Simulation summary

Q: What does r²SCAN give for ScCu2Zn9 (I41/amd)?
A: The electron occupation of the 3d subshell per scandium atom is 2.3, the occupied Sc 3d band centre relative to E_F is -1.48 eV, the electron occupation of the 3d subshell per copper atom is 9.8, the occupied Cu 3d band centre relative to E_F is -3.42 eV, the electron occupation of the 3d subshell per zinc atom is 10 and the occupied Zn 3d band centre relative to E_F is -7.65 eV.

Task: estimate the r²SCAN+rVV10 result for trigonal RbNaCeBr6 (rubidium sodium cerium bromide) (P-31c).
Answer: electron occupation of the 4p subshell per rubidium atom 6.0, occupied Rb 4p band center relative to the valence band maximum -8.69 eV, electron occupation of the 5d subshell per cerium atom 2.0, electron occupation of the 4f subshell per cerium atom 1.0, occupied Ce 4f band center relative to the valence band maximum -0.52 eV and electron occupation of the 4p subshell per bromine atom 5.4

Q: What does r²SCAN give for monoclinic InTaO4 (indium tantalum oxide) (C2/m)?
A: The electron occupation of the 5s subshell per indium atom is 0.5, the occupied In 5s band center relative to the valence band maximum is -4.97 eV, the electron occupation of the 5p subshell per indium atom is 0.7, the occupied In 5p band center relative to the valence band maximum is -3.23 eV, the electron occupation of the 5d subshell per tantalum atom is 2.3 and the occupied Ta 5d band center relative to the valence band maximum is -3.32 eV.

Q: What does r²SCAN give for alpha-GdB3O6?
A: The electron occupation of the 2p subshell per oxygen atom is 4.9 and the occupied O 2p band center relative to the valence band maximum is -3.27 eV.

Task: estimate the r²SCAN+rVV10 result for triclinic C17H13AgClN3O4S (P-1).
Answer: electron occupation of the 3p subshell per chlorine atom 5.0 and occupied Cl 3p band center relative to the valence band maximum -3.81 eV

Task: estimate the r²SCAN result for orthorhombic MgZr2O5 (magnesium zirconium oxide) (Cmcm).
Answer: electron occupation of the 4d subshell per zirconium atom 1.8, occupied Zr 4d band center relative to the valence band maximum -2.73 eV, electron occupation of the 2p subshell per oxygen atom 5.0 and occupied O 2p band center relative to the valence band maximum -1.73 eV

Q: What does r²SCAN+rVV10 give for monoclinic NiMn2Te3 (nickel manganese telluride) (P2_1/m)?
A: The electron occupation of the 3d subshell per nickel atom is 8.9, the occupied Ni 3d band centre relative to E_F is -2.11 eV, the electron occupation of the 3d subshell per manganese atom is 5.5, the occupied Mn 3d band centre relative to E_F is -3.19 eV, the electron occupation of the 5s subshell per tellurium atom is 1.9 and the occupied Te 5s band centre relative to E_F is -11.43 eV.

Q: What does r²SCAN give for monoclinic TiSn(PO4)2 (P2_1/m)?
A: The electron occupation of the 3d subshell per titanium atom is 1.9, the occupied Ti 3d band center relative to the valence band maximum is -4.51 eV, the electron occupation of the 5s subshell per tin atom is 1.7, the occupied Sn 5s band center relative to the valence band maximum is -3.02 eV, the electron occupation of the 5p subshell per tin atom is 1.0 and the occupied Sn 5p band center relative to the valence band maximum is -3.49 eV.

Task: estimate the r²SCAN result for tetragonal Co2RuZnN (cobalt ruthenium zinc nitride) (P4/mmm).
Answer: electron occupation of the 3d subshell per cobalt atom 7.8, occupied Co 3d band centre relative to E_F -2.27 eV, electron occupation of the 4d subshell per ruthenium atom 7.4, occupied Ru 4d band centre relative to E_F -2.79 eV, electron occupation of the 3d subshell per zinc atom 10 and occupied Zn 3d band centre relative to E_F -7.21 eV

Q: What does r²SCAN give for La2Pt3Sn (P63/mmc)?
A: The electron occupation of the 5d subshell per lanthanum atom is 1.9, the occupied La 5d band centre relative to E_F is -2.84 eV, the electron occupation of the 4f subshell per lanthanum atom is 0.2, the occupied La 4f band centre relative to E_F is -2.10 eV, the electron occupation of the 5d subshell per platinum atom is 9.0 and the occupied Pt 5d band centre relative to E_F is -3.26 eV.

Q: What does r²SCAN+U give for rhombohedral Bi2CoTiO6 (bismuth cobalt titanium oxide) (R3)?
A: The electron occupation of the 6s subshell per bismuth atom is 1.8, the occupied Bi 6s band center relative to the valence band maximum is -8.63 eV, the electron occupation of the 6p subshell per bismuth atom is 1.3, the occupied Bi 6p band center relative to the valence band maximum is -4.14 eV, the electron occupation of the 3d subshell per cobalt atom is 7.2 and the occupied Co 3d band center relative to the valence band maximum is -2.64 eV.

Task: estimate the r²SCAN+U result for triclinic AgMnPO4 (P-1).
Answer: electron occupation of the 4d subshell per silver atom 9.9, occupied Ag 4d band center relative to the valence band maximum -1.98 eV, electron occupation of the 3d subshell per manganese atom 5.2, occupied Mn 3d band center relative to the valence band maximum -2.37 eV, electron occupation of the 3p subshell per phosphorus atom 1.1 and occupied P 3p band center relative to the valence band maximum -6.39 eV

Task: estimate the r²SCAN+U result for rhombohedral K2TlPu3O12 (potassium thallium plutonium oxide) (R-3m).
Answer: electron occupation of the 3p subshell per potassium atom 6.0, occupied K 3p band center relative to the valence band maximum -11.97 eV, electron occupation of the 6s subshell per thallium atom 1.8, occupied Tl 6s band center relative to the valence band maximum -2.03 eV, electron occupation of the 6p subshell per thallium atom 0.4 and occupied Tl 6p band center relative to the valence band maximum -2.99 eV

Task: estimate the r²SCAN result for orthorhombic Rh5Ga2Ge (rhodium gallium germanide) (Pbam).
Answer: electron occupation of the 4s subshell per germanium atom 1.3, occupied Ge 4s band centre relative to E_F -9.86 eV, electron occupation of the 4p subshell per germanium atom 2.6 and occupied Ge 4p band centre relative to E_F -4.49 eV

Task: estimate the r²SCAN result for orthorhombic Sc-Ta-Al compound ScTaAl2 (Pmmm).
Answer: electron occupation of the 3d subshell per scandium atom 2.0, occupied Sc 3d band centre relative to E_F -1.68 eV, electron occupation of the 5d subshell per tantalum atom 4.2, occupied Ta 5d band centre relative to E_F -2.04 eV, electron occupation of the 3p subshell per aluminum atom 2.3 and occupied Al 3p band centre relative to E_F -3.06 eV

Task: estimate the r²SCAN result for monoclinic Sr2Ag(AsO4)2 (C2/m).
Answer: electron occupation of the 4d subshell per silver atom 9.4, occupied Ag 4d band center relative to the valence band maximum -3.31 eV, electron occupation of the 4s subshell per arsenic atom 0.5, occupied As 4s band center relative to the valence band maximum -8.73 eV, electron occupation of the 4p subshell per arsenic atom 1.2 and occupied As 4p band center relative to the valence band maximum -5.12 eV

Q: What does r²SCAN+rVV10 give for RaAtF (P4/nmm)?
A: The electron occupation of the 6p subshell per astatine atom is 5.7, the occupied At 6p band center relative to the valence band maximum is -0.94 eV, the electron occupation of the 2p subshell per fluorine atom is 5.8 and the occupied F 2p band center relative to the valence band maximum is -3.82 eV.

Task: estimate the r²SCAN result for Mn2InC (P63/mmc).
Answer: electron occupation of the 3d subshell per manganese atom 5.6, occupied Mn 3d band centre relative to E_F -2.90 eV, electron occupation of the 5s subshell per indium atom 1.1, occupied In 5s band centre relative to E_F -6.36 eV, electron occupation of the 5p subshell per indium atom 2.4 and occupied In 5p band centre relative to E_F -4.01 eV

Task: estimate the r²SCAN result for rhombohedral La4Ge3S12 (R3c).
Answer: electron occupation of the 5d subshell per lanthanum atom 1.6, electron occupation of the 4f subshell per lanthanum atom 0.2, occupied La 4f band center relative to the valence band maximum -1.42 eV, electron occupation of the 4s subshell per germanium atom 1.2, occupied Ge 4s band center relative to the valence band maximum -9.82 eV and electron occupation of the 4p subshell per germanium atom 2.2

Task: estimate the r²SCAN+rVV10 result for CsScGeCl6 (P312).
Answer: electron occupation of the 3p subshell per chlorine atom 5.5 and occupied Cl 3p band center relative to the valence band maximum -2.37 eV

Q: What does r²SCAN give for tetragonal Hf-Zr-Pd compound Hf2ZrPd (P4/mmm)?
A: The electron occupation of the 5d subshell per hafnium atom is 2.9, the occupied Hf 5d band centre relative to E_F is -1.86 eV, the electron occupation of the 4d subshell per zirconium atom is 3.2, the occupied Zr 4d band centre relative to E_F is -1.38 eV, the electron occupation of the 4d subshell per palladium atom is 9.2 and the occupied Pd 4d band centre relative to E_F is -4.00 eV.

Q: What does r²SCAN give for monoclinic KSr(NH2)3 (P2_1/c)?
A: The electron occupation of the 3p subshell per potassium atom is 6.0, the occupied K 3p band center relative to the valence band maximum is -13.31 eV, the electron occupation of the 2p subshell per nitrogen atom is 4.5, the occupied N 2p band center relative to the valence band maximum is -2.59 eV, the electron occupation of the 1s subshell per hydrogen atom is 0.4 and the occupied H 1s band center relative to the valence band maximum is -5.70 eV.

Q: What does r²SCAN+rVV10 give for orthorhombic CsSmSiS4 (P2_12_12_1)?
A: The electron occupation of the 5p subshell per cesium atom is 6.0, the occupied Cs 5p band center relative to the valence band maximum is -7.30 eV, the electron occupation of the 5d subshell per samarium atom is 1.7, the electron occupation of the 3p subshell per silicon atom is 2.2, the electron occupation of the 3p subshell per sulfur atom is 4.8 and the occupied S 3p band center relative to the valence band maximum is -1.74 eV.

Q: What does r²SCAN+rVV10 give for monoclinic CsRbGeSe3 (C2/m)?
A: The electron occupation of the 5p subshell per cesium atom is 6.0, the occupied Cs 5p band center relative to the valence band maximum is -7.69 eV, the electron occupation of the 4p subshell per rubidium atom is 6.0, the occupied Rb 4p band center relative to the valence band maximum is -10.25 eV, the electron occupation of the 4s subshell per germanium atom is 1.3 and the occupied Ge 4s band center relative to the valence band maximum is -9.11 eV.